Calculations on Sr2Au6Pb in Fm-3m with PET-MAD-S 1.6 (machine-learned potential) (remark: without LO-TO splitting) yield a highest phonon wavenumber at q = 0 (without LO–TO splitting) of 139 cm-1.